First-principles data

Q: What does PBEsol give for Al2 As1 In4 P5 (space group Pmm2, #25)?
A: The bulk elastic modulus is 71 GPa.

Q: What does r2SCAN give for Al2 O6 Sr1 Ti1 (space group P4/mmm, #123)?
A: The effective mass of electrons is 0.98 m_e.

Q: What does AM05 give for Be3 La2 P4 (space group P$\bar{6}$m2, #187) ((0001) in-plane biaxial strain of -0.75%) (remark: without LO-TO splitting)?
A: The highest Γ-point phonon frequency is 734 cm-1.

Task: estimate the HSE06 result for GeSi2 (space group C2/c) (-3.6% biaxial strain in the (001) plane).
Answer: calculated energy band gap 0.81 eV

Task: estimate the rVV10 result for ordered Sn$_{0.125}$Ge$_{0.875}$S$_{0.125}$Se$_{0.875}$ (space group Pm, #6) (+1.5% [001] uniaxial strain).
Answer: hole effective mass m$_{h}$* harmonically averaged over directions 0.411 m_e

Q: What does PBEsol give for Ni1 Si2 Ti1 (space group P4/mmm, #123) (+1.5% biaxial strain in (010), no Poisson relaxation)?
A: The average nearest-neighbor distance ⟨d$_{NN}$⟩ is 2.585 Å, the shortest bond length from Ni to its first coordination sphere is 2.585 Å and the distance from Ni to its farthest first-shell neighbor is 2.687 Å.

Task: estimate the PBEsol result for Li2MgSb (space group P4/mmm) (on the lattice of Li2MgBi).
Answer: density of electronic states g(E) within roughly 0.2 eV on either side of the Fermi level 0.231 states/eV per atom and average Fermi velocity 8.031 10⁵ m/s

Q: What does PBE give for Al1 Eu1 Ga3 (space group I4mm, #107) (uniaxial [001] strain of +2.4%, laterally clamped)?
A: The average nearest-neighbor distance ⟨d$_{NN}$⟩ is 2.742 Å, the shortest bond length from Al to its first coordination sphere is 2.542 Å and the distance from Al to its farthest first-shell neighbor is 2.637 Å.

Q: What does PBEsol give for Ba2 O6 Sn1 Zr1 (space group P4/mmm, #123)?
A: The effective mass of electrons is 0.40 m_e.

Task: estimate the SevenNet-0+D3(BJ) (machine-learned potential) result for Mg2Cd2Zn3Te7 (space group R3m).
Answer: formation energy per atom -0.50 eV/atom

Q: What does LDA give for La2 Nb1 Sc1 (space group Pmm2, #25)?
A: The lattice constant a is 3.143 Å, the b lattice parameter is 5.379 Å, the cell length c is 5.805 Å, the ρ is 7.034 g/cm³ and the average nearest-neighbor distance ⟨d$_{NN}$⟩ is 3.128 Å.

Q: What does r2SCAN give for a free-standing 2D crystal of Bi2 Ge1 S4?
A: The calculated minimum direct energy gap is 0.630 eV.

Task: estimate the PBEsol result for Nb1 O4 V1 (space group I$\bar{4}$m2, #119) (spin-polarized, FM).
Answer: magnetic moment 0.30 μB per atom

Task: estimate the rVV10 result for Cu (remark: doubtful).
Answer: polycrystalline longitudinal sound velocity 4.871 km/s, shear sound speed (polycrystalline) 2.381 km/s and elastic-constant Debye temperature T$_{D}$ 346.7 K
As measured, it has a longitudinal speed of sound of 5.01 km/s (298 K), a transverse speed of sound of 2.27 km/s (298 K) and a Debye temperature of 343 K (calorimetric, low temperature).

Q: What does SevenNet-0+D3(BJ) (machine-learned potential) give for ordered Cs$_{0.5}$Li$_{0.5}$S (space group P3m1, #156) (remark: without LO-TO splitting)?
A: The highest Γ-point phonon frequency is 522 cm-1.

Task: estimate the PET-OMAD-S (machine-learned potential) result for L12 LaPb3 (space group Pm-3m) (-1% biaxial strain in the (001) plane).
Answer: E$_{strain}$ 0.314 meV atom⁻¹ and direction-averaged in-plane stress σ$_{ip}$ (positive for tension) -0.173 GPa

Q: What does PET-MAD-S 1.6 (machine-learned potential) give for ordered YIn$_{1.5}$Ga$_{0.5}$As$_{3}$ (space group Pmm2, #25) (at p = 4 GPa)?
A: The average volume per atom is 22.1 Å³/atom.

Task: estimate the MACE-MPA-0 (machine-learned potential) result for O6 Si1 Te2 (space group P2$_{1}$/c, #14).
Answer: Voigt–Reuss–Hill shear modulus 25.26 GPa, isotropic Young's modulus in the Voigt–Reuss–Hill (VRH) scheme 62.27 GPa, Poisson's ratio (Hill) 0.233, polycrystalline longitudinal sound velocity 3.910 km/s, shear sound speed (polycrystalline) 2.308 km/s and elastic-constant Debye temperature T$_{D}$ 310.4 K

Task: estimate the SevenNet-0 (machine-learned potential) result for Co3 Mg2 O5 (space group I$\bar{4}$m2, #119).
Answer: stiffness matrix element C44 45.59 GPa, Poisson's ratio (Hill) 0.381, polycrystalline longitudinal sound velocity 6.184 km/s, shear sound speed (polycrystalline) 2.714 km/s and elastic-constant Debye temperature T$_{D}$ 395.7 K

Q: What does MACE-MPA-0 (machine-learned potential) give for Ba2 La2 Mn1 O6 (space group I4/mmm, #139)?
A: The average volume per atom is 17.6 Å³/atom.

Q: What does LDA give for CuPt-ordered In$_{0.5}$Al$_{0.5}$P (space group R3m, #160) ((0001) in-plane biaxial strain of -3%)?
A: The average volume per atom is 21.6 Å³/atom.

Q: What does MACE-MPA-0 (machine-learned potential) give for Al2 Ni1 Rh1 (space group P4/mmm, #123) (uniaxial [001] strain of +2.4%, laterally clamped)?
A: The lowest zone-centre optic mode frequency (negative when imaginary) is 117.4 cm-1.

Task: estimate the SCAN result for ordered Zr$_{0.5}$Ti$_{0.5}$VN$_{2}$ (space group P2/m, #10) (remark: doubtful).
Answer: density of electronic states g(E) within roughly 0.2 eV on either side of the Fermi level 0.514 states/eV per atom

Q: What does TPSS give for MoP (space group P63/mmc) (started as NiAs type)?
A: The density of electronic states g(E) within roughly 0.2 eV on either side of the Fermi level is 0.425 states/eV per atom and the average Fermi velocity is 5.944 10⁵ m/s.